Calculations on NbRuRhPt (space group Pmmm) with PET-OMat-S (machine-learned potential) (remark: without LO-TO splitting) yield a highest-frequency Γ mode without LO–TO splitting of 196 cm^-1.
Calculations on SrPdH2 (space group R-3m) (on the lattice of BaPdH2) with vdW-DF-cx (remark: without LO-TO splitting) yield a highest-frequency Γ mode without LO–TO splitting of 1776 cm^-1.
With DFT-LDA, we obtain for Al2AsSb (space group P3m1) (remark: without LO-TO splitting) a highest-frequency Γ mode without LO–TO splitting of 362 cm^-1.
With PET-OMat-S (machine-learned potential), we obtain for TaMo4 (space group R-3m) (remark: without LO-TO splitting) a highest-frequency Γ mode without LO–TO splitting of 234 cm^-1.
Calculations on CoB (space group Cmcm) with HSE (remark: without LO-TO splitting) yield a highest-frequency Γ mode without LO–TO splitting of 727 cm^-1.
With DFT-LDA, we obtain for AgCuZnPbSe4 (space group I-4) (remark: without LO-TO splitting) a highest-frequency Γ mode without LO–TO splitting of 222 cm^-1.
With GGA-PBEsol, we obtain for ScTiRuFe (space group F-43m) (on the lattice of ScZrRuFe) (remark: without LO-TO splitting) a highest-frequency Γ mode without LO–TO splitting of 254 cm^-1.
Calculations on SrBi2O6 (space group P-31m) with HSE (remark: without LO-TO splitting) yield a highest-frequency Γ mode without LO–TO splitting of 598 cm^-1.